Computed values

AgBiO2 (P21/m) by HSE06 hybrid DFT -> calculated minimum direct energy gap 3.08 eV, ρ_calc 7.81 g/cm³